At the DFT (r2SCAN) level, a Ga atom (bonded to 4 O; 3.27 Å from the defect) at an O vacancy with one H 2.8 Å away (charge -1; as H on metal; the missing O was bonded to 4 In; the metals nearest to the vacant site are In at 1.7 Å, In at 2.0 Å, In at 2.2 Å, In at 2.4 Å and Ga at 3.4 Å) in a-InGaZnO (In:Ga:Zn = 3:2:1) (remark: such values missed their lab check; a learned potential made the glass; it may ionize in a larger cell; metals trap two of the electrons, and in HSE06 such forms are almost never as stable as charge +1) shows a ⁷¹Ga quadrupolar coupling constant C_Q of 11.7 MHz and an EFG asymmetry parameter η of 0.81.
At the DFT (r2SCAN) level, carbon on the oxygen site with added hydrogen near the interface of a-Al2O3 on a-InGaZnO4 (0.1 Å into the amorphous InGaZnO4 from interface 2) (remark: one site in one model; a metastable level in HSE06; the glass itself may hold the carrier; the passivant doesn't stay bonded at the defect; an unsure charge correction; its depth differs with its charge; the same calculation in HSE06 missed its lab check) shows a defect level (+2/+1) above EV of a-InGaZnO4 of 1.18 eV.
At the harmonic transition-state theory on optB88-vdW//rev-vdW-DF2 level, N2O* dissociation to N2* and O* on Rh(111) with 1.9 preadsorbed methylcyclopentadienyl groups per nm² (1.57 nm² cell) (remark: the same calculation in rev-vdW-DF2 missed its lab check on clean surfaces' barriers) shows a log10(kf/s⁻¹) at 200 °C of 12.9, a log10(kf/s⁻¹) at 300 °C of 13.0, a log10(kf/s⁻¹) at 400 °C of 13.1, a log₁₀(k_−1/s⁻¹), reverse step, per site with θ = 1 for each reacting adsorbate, T = 300 °C of -7.8 and a log10 of the unblocked reaction probability per gas-surface encounter at 300 °C (no blocking by the layer) of 0.0.
At the HISS level, an N vacancy near the interface of SiO2 on GaN(1-100) (0.5 Å into the GaN from interface 1, at a site bonded to 3 Ga + 1 Si) (remark: one site in one model; includes a wider rearrangement of the stack; the carrier is trapped on other atoms nearby; the same calculation in HSE06 missed its lab check) shows an ε(+1/0) − E_VBM, GaN of 3.34 eV and an ε(0/-1) − E_VBM, GaN of 3.63 eV.
According to r2SCAN+rVV10, the ligand transfer F* + B(OCH3)3 → OCH3* + BF(OCH3)2, which hands OCH3 to a top Ga atom (originally bonded to 3 F and 2 O) on fluorinated β-Ga2O3(010) with 11.6 F/nm² (1.37 nm² cell) (remark: not checked against measurements; the surface is metastable, as it has a lower form) has a reactant adsorption energy before reaction (negative means binding) of -2.07 eV, an E_rxn, isolated reactants to isolated products of -0.14 eV, a ΔE_rxn (separated reactants → adsorbed products, before desorption) of -0.56 eV, a product desorption energy of 0.42 eV and a ΔE (separated reactants → separated products, most stable surface structure found) of -0.34 eV.
At the RPBE//r2SCAN+rVV10 level, the reaction HCl(g) → HCl(surface, split or whole) on HCl/SiO2(0001) (α-quartz, 7.0 molecules nm⁻² adsorbed on the clean siloxane-bridged surface) (1.44 nm² cell) (remark: not checked against measurements; a rebuilt layer, which a real surface needn't reach) shows an interval-averaged reaction energy (coverage from 4.9/nm² to the current coverage) of 0.07 eV.
At the r2SCAN+rVV10 level, an anatase cell of 16 TiO2 units with 1 Bi and 1 Ta occupying Ti positions (lowest arrangement found, stress-free, space group P1) (remark: not checked against measurements) shows an average Ti–ligand bond length of 1.942 Å, an effective CN of Ti atoms of 5.7, an average Bi–ligand bond length of 2.249 Å, an effective CN of Bi atoms of 5.8, an average Ta–ligand bond length of 1.979 Å and an effective CN of Ta atoms of 5.9.
According to self-consistent HSE06 on r2SCAN+rVV10 geometries, tetragonal (P4mm) BaTiO3(001) sandwiched between VO2-terminated SrVO3(001) electrodes under short-circuit conditions (17 cation planes thick, ending in BaO, cubic perovskite SrVO3 strained to fit the film, abrupt single-domain model) (remark: the same calculation in HSE06 missed its lab check; carriers spilled into the film in r2SCAN+rVV10, so barriers and fields reflect a pinned band edge, not the interface; a hybrid is unreliable in the metal) has an n-type Schottky barrier with polarisation pointing away from the interface of 0.72 eV, an electron barrier Φe at the interface with positive bound polarization charge of 0.04 eV, a hole SBH at the interface on the tail side of the polarization vector of 2.60 eV and a hole injection barrier at the electrode to which the polarization points of 3.28 eV.
At the rev-vdW-DF2 on r2SCAN+rVV10 geometries level, one O atom on free-standing graphene with a four-atom hole (one C and its three neighbours) (remark: barely checked against measurements; a lower site may be missing) shows an atomic binding energy at the strongest binding site (free-atom reference, exothermic positive) of 7.39 eV, a relative energy at the most stable site, ½ O2 reference of -4.32 eV and a lowest-energy-site energy relative to adsorption on the pristine layer of -5.21 eV.
According to r2SCAN+rVV10//rev-vdW-DF2, the reaction CoCp(CO)2* → Co(cyclo[CCHCHCHCH])(CO)2* + H* on Co/Si-terminated CoSi2(110) (remark: the same calculation in rev-vdW-DF2 missed its lab check; it probably has a faster way to split) has an activation energy from the adsorbed reactant of 1.03 eV and a transition-state energy referenced to the vapor-phase reactant of -1.08 eV.
At the r2SCAN + transition-state theory with a kT/h prefactor level, an N dangling bond (backed by two Ga and one Al) near the interface of Si3N4 on the polar faces of Al0.25Ga0.75N (1.0 Å into the Al0.25Ga0.75N from interface 2, the N face, (000-1), of Al0.25Ga0.75N against Si3N4, total charge 0, reaction: N-H → bare N + H on a nearby anion) (remark: one path at one site in one model; the bonds that change differ from those named; not checked against measurements) shows an order of magnitude, log10(k/s⁻¹), of the forward rate with zero-point vibrational energy correction at 125 °C of 6.2, an order of magnitude, log10(k/s⁻¹), of the forward rate with zero-point vibrational energy correction at 400 °C of 9.1, a log10(k_reverse [s⁻¹]) at 125 °C, incl. ZPE of -0.7 and a log10(k_reverse [s⁻¹]) at 400 °C, incl. ZPE of 5.1.
According to DFT-PBEsol, Hf0.5Zr0.5O2 (monoclinic, P21/c) (clamped to the polar phase's (101) plane at +2% biaxial strain, in its own lowest orientation, one quasi-random Hf16Zr16O64 cell) (remark: not checked against measurements) has an energy relative to the polar orthorhombic Pca2_1 film of 10.8 meV per formula unit.
According to LAK on r2SCAN geometries, a Ga atom (bonded to 4 O; 3.99 Å from the defect) at an O vacancy holding two H (charge 0; as two H on metals; the missing O was bonded to 2 Ga and 1 Zn; nearest metals Ga at 1.8 Å, Ga at 2.1 Å, Zn at 2.1 Å, Ga at 3.5 Å and Zn at 3.7 Å) in amorphous GaZnO_x (Ga/Zn = 1/1) (remark: such values missed their lab check; a learned potential made the glass) has a ⁷¹Ga quadrupolar coupling constant C_Q of 13.3 MHz.
At the DFT (r2SCAN) level, an O atom (bonded to 1 In and 2 Ga; 3.88 Å from the defect) at an O vacancy (charge +2; the missing O was bonded to 4 In; nearest metals In at 2.0 Å, In at 2.3 Å, In at 2.3 Å, In at 2.4 Å and Ga at 3.8 Å) in amorphous In-Ga-Zn oxide (In:Ga:Zn = 2:3:1) (remark: not checked against measurements; a learned potential made the glass; includes a lasting rearrangement of the glass; without the cell's charged background, about 0.2 eV higher per unit of positive charge; with the core hole its sign may differ) shows an O 1s BE shift (initial state only) vs. mean O BE of the defect-free film of -0.16 eV and an initial-state O 1s core-level shift (CLS) from the same atom's binding energy in the pristine structure of 0.17 eV.
At the rev-vdW-DF2//r2SCAN+rVV10 level, the reaction H2S(g) → S(surface) + H2(g) on S-covered Ge(100) at 12.5 S atoms/nm², starting from the clean p(2×2) buckled-dimer surface (1.28 nm² cell) (remark: r2SCAN+rVV10 missed its lab check on metals; a rebuilt layer, which a real surface needn't reach) shows an average reaction energy from zero to this coverage of -0.68 eV.
At the r2SCAN ΔSCF on r2SCAN+rVV10 geometries level, a C atom (bonded to O and 2 C) of intact adsorbed acetylacetone (enol) on bare hexagonal La2O3(0001) (coverage 0.83 per nm²) (remark: not checked against measurements; at best metastable, as a reacted form is lower; a little less sure, as it converged slowly) shows a C 1s core-level shift relative to C bonded to O and 2 C in gas-phase Hacac (heavy-atom neighbors at 1.25, 1.43 and 1.50 Å) of -1.98 eV and a final-state (screening) part of the C 1s shift (relative to C bonded to O and 2 C in gaseous Hacac, 1.25, 1.43 and 1.50 Å from its heavy neighbours) of -1.38 eV.
According to HSE06 on r2SCAN geometries, a Ga atom (bonded to 5 O; 3.34 Å from the defect) at an O vacancy holding two H (charge +2; as one H on metal and a hydroxyl; the missing O was bonded to 3 Ga; nearest metals Ga at 1.8 Å, Ga at 2.1 Å, Ga at 2.1 Å, Ga at 3.1 Å and Ga at 3.6 Å) in amorphous In-Ga oxide (In:Ga = 1:5) (remark: such values missed their lab check; a learned potential made the glass) has a ⁷¹Ga quadrupolar coupling constant C_Q of 24.9 MHz.
According to rev-vdW-DF2, an ordered monolayer of the phosphonic acid C12H27O3P (R-PO(OH)2 → RPO3H* + H*, R = dodecyl, H* on a surface anion) on bare tetragonal SrTiO3(001), TiO2-ended (remark: this kind of calculation missed its lab check; at one density or more, a proton has passed between the heads, so the equation gives their average form) has an energetically most favorable coverage on a per-molecule basis (out of 2.2, 3.3 and 4.95) of 3.30 molecules/nm².
At the DD-RSH-CAM level, interstitial C in Ga7AlAs8 [F-43m] (an ordered alloy) (remark: a lower state may be missing; a charge may not be stable; this method missed its lab check) shows a lowest value of q among the stable charge states of -2 e.
According to RPBE//rev-vdW-DF2, Ir(EtCp)(CO)2 adsorbed on Ir(111) precovered with 5.6 NH per nm² (1.61 nm² cell) (remark: the same calculation in rev-vdW-DF2 missed its lab check on clean surfaces; the layer rearranges into a higher form than its reference, and a lower one may exist; an adsorbate's ring lies on the surface, and has nearly left its metal; the layer has a lower arrangement that the search missed; the search may have missed a lower arrangement of the layer) has an adsorption energy E_ads (negative = bound) of 0.09 eV and a ΔΔE_ads vs. clean surface (positive = weaker binding) of 1.18 eV.
According to RPBE//r2SCAN+rVV10, the etch step (*Si)2(*SiH)Si(NH2) + HF(g) + HF(g) → (*Si)(*SiH)SiF(NH2) + *SiH + HF(g) (HF breaking the Si-Si back bond, with a second HF as the proton's relay) on Si(100)-(2×1) surface with one NH2 and one H per dimer (all NH2 on the same side of the dimer row) (1.18 nm² cell) (remark: r2SCAN+rVV10 missed its lab check on barriers; a higher saddle may lie on the way; a lower path may exist; the relay never takes the proton) has an Ea (from the adsorbed state) of 2.11 eV, a TS energy relative to isolated reactants of 1.17 eV and a reverse activation energy relative to the adsorbed products of 1.50 eV.
According to r2SCAN+rVV10, SrHfO3 (perovskite, 8 f.u. cell, 1 Zn in place of Sr) (stress-free, space group Pm, pseudocubic axes a ≤ b ≤ c) (remark: this method missed its lab check) has a polar soft-mode frequency ωSM along a of 229 1/cm, a soft-mode frequency ωs in the b direction of 190 1/cm, a soft-mode wavenumber along c of 189 1/cm, a soft-mode fraction of the ionic dielectric tensor component ε_ion,aa of 0.16, a soft-mode share of the b-axis lattice permittivity of 0.14 and a Δε_soft/ε_ion along c of 0.26.
At the rev-vdW-DF2 level, subsurface interstitial O under the Al-terminated RuAl(100) surface (the most weakly bound atom of an adsorbed layer of 5.6 O atoms/nm² (4 per cell), with the others left on the surface, most stable site 2.15 to 4.3 Å deep) shows an O local vibrational mode (LVM) frequency, lowest of three, host frozen of 280 1/cm, a middle of three vibrational eigenfrequencies with only the O atom free to move of 282 1/cm and a largest of the three oxygen vibration frequencies in the rigid-lattice approximation of 674 1/cm.
According to r2SCAN+rVV10, a freestanding polar orthorhombic (Pmn2_1) HfO2 (100) slab with 8 cation layers (indexed on a 3.4 × 5.1 × 3.8 Å cell, with 2 H2O taken up on each face per 39 Å² cell) (remark: not checked against measurements) has an in-plane surface stress τ in the direction of the 5.13 Å cell vector (positive in tension) of -1.19 N/m, a diagonal component of the surface stress tensor perpendicular to the 5.13 Å lattice vector (tension taken as positive) of 2.00 N/m and a magnitude of the surface stress fxy (x along the 5.13 Å cell edge) of 0.02 N/m.